Calculated properties

dissociative ionization of gas-phase GaHCl2 by electron impact to give GaHCl⁺ + Cl + 2e⁻ by ωB97M-V//ωB97X-D3(BJ) (remark: not checked against measurements) → thermodynamic threshold (T = 0 K) 11.83 eV
gas-phase dissociative ionization e⁻ + AcOMe → OAc + CH3⁺ + 2 e⁻, parent molecule: methyl acetate by PBE0-D3(BJ)//ωB97X-D3(BJ) → thermodynamic threshold (T = 0 K) 13.53 eV
gas-phase ion-pair formation e⁻ + WO2Me2 → W(O)Me2⁺ + O⁻ + e⁻ by CCSD(T)//ωB97X-D3(BJ) (remark: not checked against measurements; some of this molecule's thresholds have a large triples correction) → thermodynamic threshold (T = 0 K) 13.70 eV
gas-phase ion-pair formation e⁻ + Me2CO → CH3C(O)CH2⁺ (rearranged) + H⁻ + e⁻, parent molecule: acetone by CCSD(T)//ωB97X-D3(BJ) (remark: not checked against measurements) → thermodynamic threshold (T = 0 K) 10.11 eV
gas-phase dissociative ionization e⁻ + PH2(vinyl) → PH2 + C2H3⁺ + 2 e⁻ by B2GP-PLYP-D3(BJ)//ωB97X-D3(BJ) (remark: not checked against measurements) → thermodynamic threshold (T = 0 K) 11.97 eV
the gas-phase ion-pair formation e⁻ + SiHFI → SiHI⁺ + F⁻ + e⁻ by B2GP-PLYP-D3(BJ)//ωB97X-D3(BJ) (remark: not checked against measurements) → thermodynamic threshold (T = 0 K) 10.36 eV
electron-induced loss of a singly charged hydrogen cation from gas-phase ZrH3 leaving neutral ZrH2 and 2 free electrons by B2GP-PLYP-D3(BJ)//ωB97X-D3(BJ) (remark: not checked against measurements) → thermodynamic threshold (T = 0 K) 16.62 eV
gas-phase ion-pair formation e⁻ + tmeda → (CH3)2NCH2CH2⁺ (rearranged) + NMe2⁻ + e⁻, parent molecule: tetramethylethylenediamine by r2SCAN-D4//ωB97X-D3(BJ) (remark: not checked against measurements) → thermodynamic threshold (T = 0 K) 7.27 eV
gas-phase dissociative electron attachment e⁻ + HfCl3(OSiMe3) → HfCl2(OSiMe3) + Cl⁻ by PBE0-D3(BJ)//ωB97X-D3(BJ) (remark: not checked against measurements) → thermodynamic threshold (T = 0 K) 1.75 eV
the gas-phase ion-pair formation e⁻ + InMe2(NC4H8) → InMe(NC4H8)⁺ + CH3⁻ + e⁻, ligand: pyrrolidino by r2SCAN-D4//ωB97X-D3(BJ) (remark: not checked against measurements) → thermodynamic threshold (T = 0 K) 8.66 eV
the gas-phase dissociative electron attachment e⁻ + Ir(OMe)2 → Ir(OMe)⁻ + OCH3 by ωB97M-V//ωB97X-D3(BJ) (remark: not checked against measurements; a ground state's spin is unsure) → thermodynamic threshold (T = 0 K) 2.18 eV
electron-impact ion-pair formation from gas-phase SiHI giving SiH⁺ and I⁻ by r2SCAN-D4//ωB97X-D3(BJ) (remark: not checked against measurements) → thermodynamic threshold (T = 0 K) 8.24 eV
the gas-phase dissociative ionization e⁻ + NEt2 → NEt + C2H5⁺ + 2 e⁻, parent molecule: diethylaminyl radical by ωB97M-V//ωB97X-D3(BJ) (remark: not checked against measurements) → thermodynamic threshold (T = 0 K) 11.14 eV
electron-induced loss of a singly charged fluorine cation from gas-phase MnF2 leaving neutral MnF and 2 free electrons by B2GP-PLYP-D3(BJ)//ωB97X-D3(BJ) (remark: not checked against measurements) → thermodynamic threshold (T = 0 K) 22.90 eV
dissociative electron capture by gaseous SnH3(SiH3) to give SnH2(SiH3)⁻ and atomic hydrogen by r2SCAN-D4//ωB97X-D3(BJ) (remark: not checked against measurements) → thermodynamic threshold (T = 0 K) 0.90 eV
the gas-phase dissociative electron attachment e⁻ + ZrCl3(OSiH3) → ZrCl2(OSiH3)⁻ + Cl by CCSD(T)//ωB97X-D3(BJ) (remark: not checked against measurements) → thermodynamic threshold (T = 0 K) 3.73 eV